First-principles data

With PBE, we obtain for TiNbSi4(0 1 0) in Amm2 (7.0 Å film) a density of states within about 0.2 eV of the Fermi level of 0.484 states/eV per atom.

Calculations on CoNiSi2(0 0 1) in P21 (4.5 Å film) with optB86b-vdW yield a density of states within about 0.2 eV of the Fermi level of 0.560 states/eV per atom.

Calculations on the (10-10) surface plane of fully lithiated graphite (LiC6) (14.9 Å film) with PBEsol yield a density of states within about 0.2 eV of the Fermi level of 0.251 states/eV per atom.

With vdW-DF-C09, we obtain for HfZrN2 in P-6m2 a density of states within about 0.2 eV of the Fermi level of 0.255 states/eV per atom.

Calculations on NiAs-type SnCu(11-20) (4.1 Å film) with PBEsol yield a density of states within about 0.2 eV of the Fermi level of 0.535 states/eV per atom.

With r2SCAN+SOC, we obtain for the (11-20) surface of Li4Ag2PbBi in R3m (9.4 Å film) (remark: doubtful) a density of states within about 0.2 eV of the Fermi level of 0.215 states/eV per atom.

Calculations on the (101) surface of AlIn in P4/mmm (10.3 Å film) with PBE yield a density of states within about 0.2 eV of the Fermi level of 0.479 states/eV per atom.

Calculations on WRu3 in P63/mmc with PBEsol yield a density of states within about 0.2 eV of the Fermi level of 1.019 states/eV per atom.

With r2SCAN, we obtain for RuCuAl4(1 0 0) in I422 (5.9 Å film) a density of states within about 0.2 eV of the Fermi level of 0.582 states/eV per atom.

With PBEsol, we obtain for FeCoNi2 in Pmmm a density of states within about 0.2 eV of the Fermi level of 0.870 states/eV per atom, a mean Fermi velocity of 3.018 10⁵ m/s, a spin polarisation near the Fermi level of -62.66 % and a largest spin moment on one atom of 2.612 μB.

Calculations on the (100) surface of NbSiAs in P4/nmm (10.4 Å film) with r2SCAN yield a density of states within about 0.2 eV of the Fermi level of 0.372 states/eV per atom.

With PBE, we obtain for the (11-20) surface of HfMoN2 in P-6m2 (4.5 Å film) a density of states within about 0.2 eV of the Fermi level of 0.582 states/eV per atom.

Calculations on TiPdGe(10-10) in P-62m (15.4 Å film) with PBE yield a density of states within about 0.2 eV of the Fermi level of 0.763 states/eV per atom.

Calculations on hcp Cu in P63/mmc with MS2 yield a density of states within about 0.2 eV of the Fermi level of 0.327 states/eV per atom and a mean Fermi velocity of 9.551 10⁵ m/s.

Calculations on the (010) surface of ScVGe2Si2 in Amm2 (3.6 Å film) with PBEsol yield a density of states within about 0.2 eV of the Fermi level of 0.882 states/eV per atom.

Calculations on bcc tantalum(0 0 1) (9.8 Å film) with PBE yield a density of states within about 0.2 eV of the Fermi level of 0.824 states/eV per atom.

With PBE, we obtain for a slab model of the (001) surface of MoNi (about 11 Å thick ({001} on the underlying tetragonal axes), with Mn for the outermost Mo) a density of states within about 0.2 eV of the Fermi level of 1.171 states/eV per atom, a spin polarisation near the Fermi level of -12.43 % and a largest spin moment on one atom of 3.834 μB.

Calculations on ordered W0.5Mo0.5GeSi(1 0 0) in Cmmm (7.0 Å film) with PBE yield a density of states within about 0.2 eV of the Fermi level of 0.689 states/eV per atom.

With AM05, we obtain for the (1 0 1) surface plane of dizirconium silicide (Zr2Si) in I4/mcm (6.2 Å film) a density of states within about 0.2 eV of the Fermi level of 1.020 states/eV per atom.

With revPBE, we obtain for PtAl(1 1 0) in P4/mmm (18.1 Å film) a density of states within about 0.2 eV of the Fermi level of 0.333 states/eV per atom.

Calculations on covellite copper(II) sulfide(0001) in P63/mmc (5.4 Å film) with PBE+D4 yield a density of states within about 0.2 eV of the Fermi level of 0.545 states/eV per atom.

With PBE, we obtain for alpha-LiBi(1 1 0) (4.7 Å film) (remark: doubtful) a density of states within about 0.2 eV of the Fermi level of 0.429 states/eV per atom.

With r2SCAN, we obtain for tetragonal LaC2 in I4/mmm a density of states within about 0.2 eV of the Fermi level of 0.314 states/eV per atom and a mean Fermi velocity of 7.751 10⁵ m/s.

With LDA, we obtain for IrPt4(0 0 1) in I4/m (7.9 Å film) a density of states within about 0.2 eV of the Fermi level of 1.604 states/eV per atom.